[r²SCAN+D3(BJ)] trigonal Se, [11-20] axis strained uniaxially by +2%: electron band mass = 0.23 m₀
[PET-OMAD-S (machine-learned potential)] TiSiC2 [#186]: lowest zone-centre optic mode frequency (negative when imaginary) = 103.8 cm⁻¹